Calculated properties

crystal  space group  case  functional  remark  result
CoGaBrCl4  P-1  -  r2SCAN+U+rVV10  -  average partial charge on cobalt by Bader partitioning 1.17 e; average partial charge on gallium by Bader partitioning 1.65 e; average partial charge on bromine by Bader partitioning -0.50 e; average partial charge on chlorine by Bader partitioning -0.58 e
YAl2CmO6  Imm2  -  r2SCAN  -  electron effective mass along the b axis 2.5 mₑ; electron effective mass along a 4.8 mₑ; electron m* (∥ c) 8.4 mₑ
MnNi9Cu2  P4/mmm  -  r2SCAN  -  spontaneous magnetization 0.80 T; DOS spin polarization at E_F -53 %
MgRh2P  Pnma  -  r2SCAN  -  ρλ along the worst axis 33.4 ×10⁻¹⁶ Ω m²
TiTa2Mo5  I4/mmm  -  r2SCAN  -  calculated E_g 0.00 eV
Mo3Cr3Ga2  R32  -  r2SCAN  -  bulk modulus K 164 GPa
YHfPd2  P4/mmm  -  r2SCAN  -  absorption cross section per particle volume (C_abs/V) for a small sphere immersed in water, 400 to 700 nm 28 μm²/μm³; absorption cross section per particle volume (C_abs/V) for a small sphere immersed in water, 700 to 1350 nm 6.9 μm²/μm³
BaRhPtSn2  P4/nmm  -  r2SCAN  -  electronic density of states at the Fermi level N(E_F) 0.62 per eV per atom
ZrTiInN  P-3m1  -  r2SCAN  metallic, and in good metals electrons carry most of the heat  bulk/shear modulus ratio 1.52; longitudinal acoustic velocity 6.20 km s⁻¹; shear wave velocity 3.67 km s⁻¹; average sound speed v_avg 4.06 km s⁻¹; characteristic Debye temperature Θ 481 K; amorphous limit of the lattice thermal conductivity 1.2 W m-1 K-1
SrCr2O4  Pnma  -  r2SCAN+U  -  calculated E_g 2.47 eV
LaSnSb2  P4/mmm  121Sb Mössbauer spectrum  r2SCAN+rVV10  -  antimony isomer shift referenced to InSb -1.76 mm/s; Sb quadrupole coupling constant -14.67 mm/s; electric field gradient V_zz at Sb 33.5 ×10²¹ V/m²; electric field gradient asymmetry η at the antimony nucleus 0.21
Ca2La3Sb3O14  R-3m  -  r2SCAN  -  m_h (∥ ab) 3.0 mₑ; hole effective mass along the c axis 7.4 mₑ
Cd2RhNpO8  Cmmm  -  r2SCAN  -  electron density-of-states effective mass 29 mₑ; effective density of states in the conduction band at 300 K 3.9e+21 cm⁻³; energy distance to the next-lowest conduction band with the same spin orientation 0.00 eV; hole effective mass m_p* 1.7 mₑ; hole DOS effective mass 2.7 mₑ; effective density of states for holes at T = 300 K 1.1e+20 cm⁻³
CaPaV2O8  I-4m2  -  r2SCAN  -  absolute value of the spin moment μ_S at the Pa site (SOC included) 0.21 Bohr magnetons; total m_s (with SOC) 0.95 μB per formula unit
YAt2Br  C2/m  -  r2SCAN+rVV10  -  energy above the ground-state hull 15 meV/atom; density 5.72 g/cm³; formation energy per atom including spin-orbit coupling -1.482 eV per atom
La2CrPdAs2O2  P-4m2  -  r2SCAN  -  distance between the nearest lanthanum and oxygen atoms 2.38 Å; distance between the nearest chromium and arsenic atoms 2.51 Å; distance between the nearest palladium and arsenic atoms 2.51 Å